Calculated properties

Task: estimate the PBEsol on HSE06 geometries result for the point defect Cr_Ga in hexagonal gallium nitride (charge -1, spin 2, about C3v symmetry, nucleus: Ga with 4 N at 1.92 to 1.97 Å, 3.17 Å from the atom with the most spin, mean of 3 alike).
Answer: C_Q(⁶⁹Ga) -8.67 MHz and net unpaired spin inside the atomic Voronoi polyhedron 0.014 electrons